{"compound": "a-GaZnO (Ga:Zn = 1:1)", "system": "O atom (bonded to 2 Ga and 1 Zn; 3.86 Å from the defect) at interstitial H (charge +1; as a hydroxyl; nearest metals Zn at 2.3 Å, Zn at 2.4 Å, Zn at 2.4 Å, Zn at 2.6 Å and Ga at 3.6 Å)", "method": "LAK on r²SCAN geometries", "remark": "such values missed their lab check; a learned potential made the glass", "quadrupole coupling C_Q of ¹⁷O [MHz]": 5.34}
{"compound": "single Os adatom supported on a MoSe2 monolayer sheet", "method": "PBEsol", "remark": "the same calculation in r2SCAN+rVV10 missed its lab check on metal adatoms; the adatom is metastable, as it's lower once it enters or rearranges the surface", "adsorption energy from the free atom (negative if bound) [eV]": -3.343}
{"compound": "the gas-phase protolysis MoO(CH3O)3Cl + CH3OH → MoO(CH3O)4 + HCl", "method": "transition-state theory with Eckart tunneling on ωB97M-V//ωB97X-D3(BJ)", "remark": "this method missed its lab check on rates", "log10 of the reaction probability per collision (100 °C, high-pressure limit)": -6.3, "log10 of the reaction probability per collision (200 °C, high-pressure limit)": -6.2, "log10 of the reaction probability per collision (300 °C, high-pressure limit)": -6.2, "log10 of the reaction probability per collision (400 °C, high-pressure limit)": -6.1}
{"compound": "θ-Al2O3", "space_group": "#12", "system": "N_O-N_O, charge +1, spin 1/2, on the O site with 3 Al at a mean 1.79 Å and the O site with 3 Al at a mean 1.79 Å, about C2h symmetry, nucleus: O with 3 Al at 1.73 to 1.91 Å, 3.22 Å from the atom with the most spin, mean of 4 alike", "method": "HSE06", "remark": "this charge is never the stable one", "isotropic ¹⁷O hyperfine coupling a [MHz]": -0.28, "axial ¹⁷O hyperfine coupling b (A∥ = a + 2b) [MHz]": -0.62, "quadrupole coupling eQVzz/h of ¹⁷O [MHz]": 3.24, "field-gradient asymmetry η": 0.43, "net spin on the atom (in its Voronoi cell) [electrons]": 0.002, "net p spin on the atom (in its PAW sphere) [electrons]": 0.002}
{"compound": "homogeneous gas-phase protolytic reaction between ZrH2F2 and H2 producing ZrH3F and HF", "method": "PBE0-D3(BJ)//ωB97X-D3(BJ)", "remark": "the same calculation in ωB97M-V missed its lab check on transition metals' reaction enthalpies", "reaction enthalpy at 298 K [kJ/mol]": 225.4}
{"compound": "bare GaN(10-10)", "system": "surface N atom (bonded to 3 Ga, and to C of the adsorbate; 0.1 Å above the adsorbate-free surface's top heavy atom) beside reacted hexafluoroacetylacetone (enol) (split into C5HF6O2 (on Ga and N) and H (on N)), coverage 1.01 per nm²", "method": "r²SCAN on r²SCAN+rVV10 geometries", "remark": "other products may be lower", "Bader charge of N (ground state) [e]": -1.38, "Bader charge of N (with the core hole, counting its charge) [e]": -1.23}
{"compound": "zinc-blende GaAs", "space_group": "F-43m", "system": "interstitial Ir, charge +2, spin 1/2, about Cs symmetry, nucleus: Ga with 1 Ir at 2.43 Å, 3 As at 2.66 to 2.74 Å and 3 Ga at 2.67 to 2.70 Å, part of the defect, 2.43 Å from the atom with the most spin", "method": "HSE06", "net spin on the atom (in its Voronoi cell) [electrons]": 0.001, "net s spin on the atom (in its PAW sphere) [electrons]": -0.003, "net p spin on the atom (in its PAW sphere) [electrons]": 0.002}
{"compound": "hydroxylated rutile SnO2(110) with 4.7 on-top OH and 4.7 bridging OH per square nanometre", "system": "reaction O-H* + O-GaEt2* → (O)2GaEt* + C2H6 (later ligand exchange; following O-H* + GaEt3 → O-GaEt2* + C2H6; the grafted Ga is bonded to one O and one OH of the surface), 1.29 nm² surface cell", "method": "rev-vdW-DF2//r²SCAN+rVV10", "remark": "not checked against measurements; sensitive to the slab's thickness", "reaction energy (to the separated products, at the best site found) [eV]": 0.12}
{"compound": "oxygen-vacancy–nitrogen complex near the interface of m-HfO2(001) grown on a-SiO2", "system": "at a depth of 0.5 Å in monoclinic HfO2 from interface 2", "method": "HISS", "remark": "one site in one model; involves a charge at which the stack's own anions bond to each other; the same calculation in HSE06 missed its lab check", "transition level above valence band of monoclinic HfO2 (+2/+1) [eV]": 1.52, "transition level above valence band of monoclinic HfO2 (+2/0) [eV]": 1.46, "transition level above valence band of monoclinic HfO2 (+1/0) [eV]": 1.39}
{"compound": "the aqueous cleavage of the Ga-O bond of Ga(OH)2(H2O)-OSi(OH)3 (a cluster model of a silicate of Ga) by H3PO4", "system": "3 further explicit waters, etchant at 1 mol/L, a path on which the metal first binds the new group", "method": "ωB97M-V/C-PCM//B3LYP-D4", "remark": "this method missed its lab check; the change with temperature is unreliable; the metal has fewer neighbors than in many solids, so may react far more easily than its film; the metal may hold too few waters; ωB97M-V's barriers on metals are below measured ones; forms with a further bridge, which can be much lower, were left out", "log10 of the Eyring rate per bond in s⁻¹ (80 °C, 1 mol/L of etchant)": 7.6, "log10 of the Eyring rate per bond in s⁻¹ (160 °C, 1 mol/L of etchant)": 8.4}
{"compound": "Si dangling bond with three O back-bonds plus an added F atom near the interface between SiO2 and Si(001), model 2", "system": "at a depth of 2.6 Å in amorphous SiO2 from interface 1", "method": "r2SCAN", "remark": "one site in one model; the site was built around H, so may be tight; a lower structure may be missing; not checked against measurements", "binding energy (positive if bound) relative to interstitial F 5.4 Å into the amorphous SiO2 (Fermi level at the VBM of Si) [eV]": 4.04, "binding energy (positive if bound) relative to interstitial F 5.4 Å into the amorphous SiO2 (Fermi level at mid-gap of Si) [eV]": 3.67, "binding energy (positive if bound) relative to interstitial F 5.4 Å into the amorphous SiO2 (Fermi level at the CBM of Si) [eV]": 3.29}
{"compound": "gas-phase dissociation AsH(NEt2)2 → As(NEt2)2 + H", "method": "r²SCAN-D4//ωB97X-D3(BJ)", "remark": "not checked against measurements", "bond dissociation energy at 0 K [eV]": 2.70}
{"compound": "Si dangling bond (backed by two Si and one O) with added O near the interface of HfO2 on Si(001)", "system": "in the silicon layer, 0.6 Å away from interface 2 with HfO2, bottom (001) face", "method": "HISS", "remark": "one site in one model; the site was built around H, so may be tight; a lower structure may be missing; the passivant also bonds to other atoms; not checked against measurements", "binding energy (positive if bound) relative to a free O atom (charge -1 before and after) [eV]": 7.68, "binding energy (positive if bound) relative to a free O atom (Fermi level at the VBM of Si) [eV]": 5.88, "binding energy (positive if bound) relative to a free O atom (Fermi level at mid-gap of Si) [eV]": 7.05, "binding energy (positive if bound) relative to a free O atom (Fermi level at the CBM of Si) [eV]": 7.68}
{"compound": "Ti_Si with additional H near the interface of HfO2/SiO2 on strained Si0.75Ge0.25(001) (strained to Si)", "system": "d = 3.2 Å into Si0.75Ge0.25, measured from interface 1 (SiO2 on the upper (001) face of Si0.75Ge0.25)", "method": "HISS", "remark": "one site in one model; not checked against measurements", "binding energy (positive if bound) relative to a free H atom (charge -1 before and after) [eV]": 2.03, "binding energy (positive if bound) relative to a free H atom (Fermi level at mid-gap of Si0.75Ge0.25) [eV]": 2.03, "binding energy (positive if bound) relative to a free H atom (Fermi level at the CBM of Si0.75Ge0.25) [eV]": 2.03}
{"compound": "wurtzite AlN", "space_group": "P63mc", "system": "Ga on Al's site next to a vacancy of N, charge 0, spin 1/2, about C1 symmetry", "method": "HSE06", "net spin on all the Al atoms [electrons]": 0.42, "net spin on all the Ga atoms [electrons]": 0.27, "net spin on all the N atoms [electrons]": 0.31}
{"compound": "InGaZnO4", "space_group": "#10", "system": "Va_O center, Ga and Zn ordered in rows, charge +1, spin 1/2, on the O site with 3 In and 1 Zn at a mean 2.12 Å, about Cs symmetry, nucleus: Zn with 4 O at 1.92 to 2.15 Å, 3.78 Å from the atom with the most spin", "method": "PBEsol on HSE06 geometries", "remark": "this charge is never the stable one; the isotropic part lacks core polarization", "isotropic ⁶⁷Zn hyperfine coupling a [MHz]": 17.5, "axial ⁶⁷Zn hyperfine coupling b (A∥ = a + 2b) [MHz]": 1.81}
{"compound": "bixbyite Y2O3", "system": "F_O center, spin magnetic moments of 1 and 0 μB in charge states 0 and -1, respectively, metastable in charge state -1", "method": "HSE06", "remark": "the host itself traps this carrier about as well", "transition level above valence band (0/-1) [eV]": 5.52, "transition level below conduction band (0/-1) [eV]": 0.14}
{"compound": "bare (010) surface of NiSi (space group Pnma, b < a and b < c)", "system": "C atom (in C6H7; bonded to H and 2 C, and to Ni of the surface; one of 3 alike) of reacted Pt(MeCp)Me3 (split into C2H6Pt (on Ni and Si), C6H7 (on Ni and Si) and CH3 (on Si)), coverage 0.89 × 10¹⁴ cm⁻²", "method": "PBEsol ΔSCF on r²SCAN+rVV10 geometries", "remark": "not checked against measurements; the thin slab distorts; the surface is metastable, as it has a lower form; other products may be lower", "core-level C 1s binding-energy shift (relative to C bonded to H, 2 C and Pt in gaseous Pt(MeCp)Me3, a weighted mean over 4 such atoms, after adding the adsorbate-free surface's work function) [eV]": -1.07}
{"compound": "oxidation of the Si-Si linkage in Si(OH)3-SiH(SiH3)2 (a molecular model of silicon) in aqueous media with H2O2 as the oxidant", "system": "with 3 extra water molecules treated explicitly, 1 mol L⁻¹ etchant, oxidation via a multistep mechanism", "method": "ωB97M-V/C-PCM//B3LYP-D4", "remark": "this method missed its lab check; in ωB97M-V/SMD it lies below a neighboring minimum, so is no barrier from that side", "Gibbs energy of the first transition state relative to the separated reactants (Si-O forms and H transfer, 25 °C) [kJ/mol]": 73.4}
{"compound": "gaseous NbPhCl4⁻", "system": "doublet, anion of: tetrachloro(phenyl)niobium", "method": "ωB97X-D3(BJ)", "lowest Hirshfeld spin population on one Cl atom": 0.01, "highest Hirshfeld spin population on one Cl atom": 0.06}
{"compound": "α-cristobalite SiO2(101) with 4.9 Q³ silanols/nm²", "system": "surface O atom (bonded to Si, and to Sb of the adsorbate; 0.4 Å below the adsorbate-free surface's top heavy atom) beside the adsorbed product of the step O-SbBr2* + H2O → O-SbBr(OH)* + HBr (earlier: SbBr3 binds at O-H and loses Br as HBr), coverage 0.61 × 10¹⁴ cm⁻²", "method": "PBEsol ΔSCF on r²SCAN+rVV10 geometries", "remark": "its lab check passed, but had no case like this; the product may have lower forms; less sure, as electrons probably drifted into a level that the hole pulls down", "core-level O 1s binding energy (from the vacuum level of the adsorbate-free surface, calibrated to one measured line) [eV]": 537.48, "core-level O 1s binding-energy shift (relative to the substrate's own line) [eV]": -0.46}
{"compound": "a-InZnO (In:Zn = 1:2)", "system": "O atom (bonded to 2 In and 2 Zn; 2.90 Å from the defect) at an O vacancy holding one H (charge -1; as H on metal; the missing O was bonded to 1 In and 3 Zn; nearest metals Zn at 1.9 Å, Zn at 2.1 Å, In at 2.3 Å, Zn at 2.4 Å and Zn at 2.8 Å)", "method": "LAK on r²SCAN geometries", "remark": "such values missed their lab check; a learned potential made the glass; it may ionize in a larger cell; metals trap two of the electrons, and in HSE06 such forms are almost never as stable as charge +1", "quadrupole coupling C_Q of ¹⁷O [MHz]": 2.34}
{"compound": "reaction Al(EtCp)Cl* → AlCl* + (EtCp)* on Al-terminated NiAl(100)", "method": "optB88-vdW//rev-vdW-DF2", "remark": "this method puts whole depositions too far uphill; an adsorbate's ring lies on the surface, and has nearly left its metal", "reaction energy (each species adsorbed separately) [eV]": -0.86}
{"compound": "amorphous Al2O3 film on amorphous In3GaZn2O8", "system": "O atom (bonded to 3 Al at 1.77 to 1.87 Å; 2.5 Å from the defect's centre; 2.7 Å into the amorphous Al2O3 from the interface) at an O vacancy (charge 0; 3.3 Å into the amorphous Al2O3 from the interface) in a stack", "method": "PBEsol ΔSCF on HSE06 geometries", "remark": "atoms' shifts narrowly missed their lab check; one small model of the interface", "core-level O 1s binding-energy shift (relative to the mean line inside the amorphous Al2O3 without the defect) [eV]": 0.09, "initial-state part of the O 1s shift (relative to the mean line inside the amorphous Al2O3 without the defect) [eV]": 0.52, "final-state (screening) part of the O 1s shift (relative to the mean line inside the amorphous Al2O3 without the defect) [eV]": -0.43}